Calculated properties

Within optB88-vdW, a neutral V_Al center (next to 8 Al, 2 Mo and 2 Ta) in TaMoCuAl8 (Cm) (33-site supercell) (remark: doubtful: the average over energy may be far from the value at the Fermi level itself, and can even change the other way) is found to have a DOS within ~0.4 eV of E_F of 0.324 states/eV per atom.
Within r²SCAN+D3(BJ)-ATM, a neutral V_Cu center in PdCu2In (P4/mmm) (32-site supercell) is found to have a DOS within ~0.4 eV of E_F of 0.338 states/eV per atom.
Within r²SCAN+D3(BJ)+SOC, a Te_Sb center (site 2 of 2) in La4PAsSb2 (P2/m) (1 out of 8) is found to have a DOS within ~0.4 eV of E_F of 0.151 states/eV per atom.
Within optB88-vdW, TaW3S4Se4 (Pm) is found to have a DOS within ~0.4 eV of E_F of 0.286 states/eV per atom.
MnCu2Ge (Cmcm) was studied in GGA-PBEsol, where its DOS within ~0.4 eV of E_F equals 0.506 states/eV per atom, its spin polarization around the Fermi energy equals -14.93 %, its highest spin magnetic moment among all atomic sites equals 2.945 μB and its excess enthalpy over a mechanical mixture of P63/mmc Mn3Ge and P63/mmc Cu3Ge equals 53.80 meV atom⁻¹.
Within DFT-LDA, CaAu3Sn3 (P2_1/m) is found to have a DOS within ~0.4 eV of E_F of 0.410 states/eV per atom.
A C_N center in HfZrN2 (P-6m2) (25% C-doped) was studied in HSE06 hybrid DFT, where its DOS within ~0.4 eV of E_F equals 0.203 states/eV per atom.
Within GGA-PBEsol, RhCo2Al3 (P4/mmm) is found to have a DOS within ~0.4 eV of E_F of 0.421 states/eV per atom, a spin polarization around the Fermi energy of 5.73 % and a highest spin magnetic moment among all atomic sites of 0.097 μB.
An As_Si center in IrPtSi (F-43m) (1 out of 8) was studied in vdW-DF3-opt1, where its DOS within ~0.4 eV of E_F equals 0.298 states/eV per atom.
A Ti_Ta center in TaRhNiZn (I-4m2) (1 out of 8) was studied in SOGGA (remark: doubtful: the average over energy may be far from the value at the Fermi level itself, and can even change the other way), where its DOS within ~0.4 eV of E_F equals 0.465 states/eV per atom.
covellite CuS (P63/mmc) was studied in GGA-PBEsol, where its DOS within ~0.4 eV of E_F equals 0.318 states/eV per atom.
Within GGA-PBEsol, Pd2FePt3Co2Ni2 (I4mm) is found to have a DOS within ~0.4 eV of E_F of 1.288 states/eV per atom, a spin polarization around the Fermi energy of -35.40 %, a highest spin magnetic moment among all atomic sites of 2.905 μB and an excess enthalpy over a mechanical mixture of P4mm PdFe2CoNi and P4mm PdPt2CoNi of -5.979 meV atom⁻¹.
Within BEEF-vdW, a neutral V_Sb center in Cu3SbSe4 (Pmn2_1) (32-site supercell) is found to have a DOS within ~0.4 eV of E_F of 0.613 states/eV per atom.
Within OFR2, a Sn_Co center in PdCoO2 delafossite (1 out of 7) is found to have a DOS within ~0.4 eV of E_F of 0.341 states/eV per atom.
Within OFR2, C15 TaV2 (Fd-3m) is found to have a DOS within ~0.4 eV of E_F of 1.383 states/eV per atom.
Within r²SCAN+SOC, a neutral Pd_Rh center (site 2 of 3) in Y4Rh3Pd (P4/mmm) (32-site supercell) is found to have a DOS within ~0.4 eV of E_F of 0.503 states/eV per atom.